Within r2SCAN+rVV10, a neutral Mo-on-Te antisite in NbMoSe2Te2 in P-6m2 (24-atom cell) is found to have a density of states within about 0.4 eV of the Fermi level of 0.517 states/eV per atom.
A Ge-for-Si substitution (GeSi) (site 1 of 3) in Co₂Ni₃Si₁₀ in #139 (dopant: Ge, 10%) was studied in r2SCAN, where its density of states within about 0.4 eV of the Fermi level equals 0.165 states/eV per atom.
Co substituting for Ru in MgRuAs in P4/nmm (1 in 8) was studied in HSE06, where its density of states within about 0.4 eV of the Fermi level equals 0.370 states/eV per atom.
Au7Ag3 in C2/m was studied in HSE12s, where its density of states within about 0.4 eV of the Fermi level equals 0.224 states/eV per atom.
Within r2SCAN, a Li-for-Nb substitution (LiNb) (5-fold site) in γ-Nb₄N₃ (sublattice concentration 1/20) is found to have a density of states within about 0.4 eV of the Fermi level of 0.396 states/eV per atom.
Within PBEsol, a Pt-for-Cu substitution (PtCu) (next to 2 Ag and 10 Cu) in NiAg₂Cu₅ in #47 (sublattice concentration 1/20) is found to have a density of states within about 0.4 eV of the Fermi level of 0.439 states/eV per atom.
Within HSE06, CaYAu₂Ga₄ in #38 is found to have a density of states within about 0.4 eV of the Fermi level of 0.213 states/eV per atom.
Within PBEsol, a neutral Sb-on-Se antisite defect (SbSe) in Sc₆Sb₃AsSe₂ in #12 (36-atom supercell) is found to have a density of states within about 0.4 eV of the Fermi level of 0.354 states/eV per atom.
A Na-for-Y substitution (NaY) (15-fold site) in Y₅Si₃ in #193 (sublattice concentration 1/20) was studied in HSE03, where its density of states within about 0.4 eV of the Fermi level equals 0.489 states/eV per atom.
MoPt₆Ni₅ in #65 was studied in PBEsol, where its density of states within about 0.4 eV of the Fermi level equals 1.233 states/eV per atom, its spin polarisation near the Fermi level equals -21.60 % and its largest spin moment on one atom equals 0.509 μB.
Within r2SCAN+SOC, the neutral W vacancy (VW) in W₂Mo₁₃ in #2 (30-atom supercell) is found to have a density of states within about 0.4 eV of the Fermi level of 0.603 states/eV per atom.
Within PBEsol, a Cd-for-In substitution (CdIn) (next to 1 Al, 5 In and 8 Pd) in Pd₄In₃Al in #123 (sublattice concentration 1/12) is found to have a density of states within about 0.4 eV of the Fermi level of 0.323 states/eV per atom.
Within HSE06, a neutral Sr interstitial in Sr4MoVO8 in Cmmm (28-atom cell) is found to have a density of states within about 0.4 eV of the Fermi level of 0.005 states/eV per atom, a net spin moment of the cell of 8 μB and a largest spin moment on one atom of 1.571 μB.
A Ge-for-Ni substitution (GeNi) in Zr₃NiO in #63 (sublattice concentration 1/6) was studied in r2SCAN+rVV10, where its density of states within about 0.4 eV of the Fermi level equals 0.666 states/eV per atom.
Within LDA, Ca₂Ni₄ZnP₃ in #115 is found to have a density of states within about 0.4 eV of the Fermi level of 0.540 states/eV per atom.
Within r2SCAN, Co₆HfTi₂Si₆ in #69 is found to have a density of states within about 0.4 eV of the Fermi level of 0.517 states/eV per atom.
A Mo-for-Pd substitution (MoPd) in Cu3Au-type PdCu₃ (dopant: Mo, 12.5%) was studied in PBEsol, where its density of states within about 0.4 eV of the Fermi level equals 0.510 states/eV per atom.
Within AM05, a neutral interstitial N atom (Nᵢ) in NbVB in #139 (30-atom supercell) is found to have a density of states within about 0.4 eV of the Fermi level of 0.410 states/eV per atom.
Within OFR2, a neutral La interstitial in La6CN2O3 in C2/m (36-atom cell) is found to have a density of states within about 0.4 eV of the Fermi level of 0.333 states/eV per atom.
A neutral Ta-on-Mo antisite defect (TaMo) in Ta₂MoN₃ in #189 (36-atom supercell) was studied in PBEsol (remark: doubtful: the cell isn't fully relaxed), where its density of states within about 0.4 eV of the Fermi level equals 0.433 states/eV per atom.
WPt₂ in #12 was studied in TM, where its density of states within about 0.4 eV of the Fermi level equals 0.518 states/eV per atom.
Within HSE06, the neutral P self-interstitial (Pᵢ) in Y₂RuNi₃P₄ in #115 (30-atom supercell) is found to have a density of states within about 0.4 eV of the Fermi level of 0.303 states/eV per atom.
Within r2SCAN+rVV10, Hf₂TiCu₄Si₄ in #12 is found to have a density of states within about 0.4 eV of the Fermi level of 0.411 states/eV per atom.
Within r2SCAN+rVV10, a Mg-for-Ni substitution (MgNi) in PdNiGe in #129 (sublattice concentration 1/8) is found to have a density of states within about 0.4 eV of the Fermi level of 0.366 states/eV per atom.
Within HSE06, Zr₂MgTi₅Ru₄ in #74 (widely separated impurity pair) is found to have a density of states within about 0.4 eV of the Fermi level of 0.500 states/eV per atom.
Within MS-B86bl, a Sc-for-Ir substitution (ScIr) in Ba₂IrO₄ in #139 (sublattice concentration 1/5) is found to have a density of states within about 0.4 eV of the Fermi level of 0.399 states/eV per atom.
BaPdCu₅P₂ in #123 was studied in r2SCAN+SOC, where its density of states within about 0.4 eV of the Fermi level equals 0.329 states/eV per atom.
Within mBEEF, Nb substituting for W in WSi4C5 in R3m (1 in 4) is found to have a density of states within about 0.4 eV of the Fermi level of 0.195 states/eV per atom.
Zn substituting for Cu in ZrCuGeAs in P4/nmm (1 in 8) was studied in r2SCAN, where its density of states within about 0.4 eV of the Fermi level equals 0.223 states/eV per atom.
PtPd₃Se₈ in #12 was studied in rev-vdW-DF2, where its density of states within about 0.4 eV of the Fermi level equals 0.397 states/eV per atom.
CoAgAl₃ in #156 was studied in PBEsol, where its density of states within about 0.4 eV of the Fermi level equals 0.314 states/eV per atom.
Within OFR2, an Al-for-Ge substitution (AlGe) in A15 Cr₃Ge (sublattice concentration 1/8) is found to have a density of states within about 0.4 eV of the Fermi level of 0.743 states/eV per atom.